Simulation summary

Compound & Case & Theory & Remark & Z*(Dy), mean [e] & Z*(Zr), mean [e] & Z*(O), mean [e] \\
\hline
polar orthorhombic (Pca21) ZrO2 with Dy on 18.8% of the cation sites and compensating vacancies on 4.69% of the O sites & stress-free, one quasi-random Zr26Dy6O61 cell & r²SCAN+rVV10 & the polar phase is strongly distorted; a more distorted form of the stress-free polar phase is lower & 3.95 & 5.30 & -2.65 \\